With DFT-PBEsol, we obtain for Pd$_3$Ni$_5$Si$_8$ (Cm) (+1.5% axial strain in the [001] direction) a density of states within about 0.4 eV of the Fermi level of 0.312 states/eV per atom.

Calculations on TaNbN$_2$ (P$\bar{6}$) with DFT-PBEsol (remark: doubtful) yield a density of states within about 0.4 eV of the Fermi level of 0.131 states/eV per atom.

With vdW-DF2, we obtain for MnFeCoPd (P4mm) a density of states within about 0.4 eV of the Fermi level of 1.006 states/eV per atom and a largest spin moment on one atom of 3.297 μB.

With vdW-DF-C09, we obtain for WO$_2$ (P2$_1$/c) a density of states within about 0.4 eV of the Fermi level of 0.207 states/eV per atom.

Calculations on V2WMoS8 (P3m1) with DFT (LDA) yield a density of states within about 0.4 eV of the Fermi level of 0.391 states/eV per atom and a largest spin moment on one atom of 0.001 μB.

Calculations on Ga$_4$B$_2$N$_3$P$_3$ (P3m1) with DFT (LDA) yield a density of states within about 0.4 eV of the Fermi level of 0.148 states/eV per atom.

With DFT (LDA), we obtain for α-MoGe$_2$ a density of states within about 0.4 eV of the Fermi level of 0.159 states/eV per atom.

With SCAN, we obtain for PtNiSi$_2$ (Pmc2$_1$) (ε$_{biax}$ = +2.4% in the (010) plane) (remark: doubtful: the average over energy may be far from the value at the Fermi level itself, and can even change the other way) a density of states within about 0.4 eV of the Fermi level of 0.262 states/eV per atom.

With rev-vdW-DF2+U, we obtain for NbV3O8 (Cmmm) a density of states within about 0.4 eV of the Fermi level of 0.360 states/eV per atom, a spin polarisation near the Fermi level of 99.95 % and a largest spin moment on one atom of 1.454 μB.

Calculations on Sb$_2$GaN$_3$ (P3m1) with DFT-r2SCAN (remark: doubtful) yield a density of states within about 0.4 eV of the Fermi level of 0.282 states/eV per atom.

Calculations on Mo3 Re1 S5 Se3 (P3m1) (+1.6% biaxial strain in the (0001) plane) with DFT-PBE yield a density of states within about 0.4 eV of the Fermi level of 0.235 states/eV per atom, a spin polarisation near the Fermi level of 18.41 % and a largest spin moment on one atom of 0.426 μB.

With DFT-PBEsol, we obtain for NiP3 (Im-3) a density of states within about 0.4 eV of the Fermi level of 0.414 states/eV per atom.

Calculations on Mg$_5$HgO$_6$ (Cmmm) (P = 5 GPa) with DFT-PBEsol yield a density of states within about 0.4 eV of the Fermi level of 0.023 states/eV per atom.

With optB86b-vdW, we obtain for HfZrNbN$_3$ (P$\bar{3}$m1) (P$\bar{3}$m1 configuration, 0% heteroatomic pairs) a density of states within about 0.4 eV of the Fermi level of 0.399 states/eV per atom.

Calculations on BaSr2Ru3O9 (Cmmm) (-4.5% biaxial strain in the (100) plane) with DFT-PBE yield a density of states within about 0.4 eV of the Fermi level of 0.663 states/eV per atom, a spin polarisation near the Fermi level of -1.28 %, an energy relative to the unstrained cell of 50.88 meV/atom and a mean in-plane stress, positive in tension of -13.67 GPa.

With DFT (LDA), we obtain for InLiTe (Pnma) (same cell size and shape as NaLiTe) a density of states within about 0.4 eV of the Fermi level of 0.121 states/eV per atom.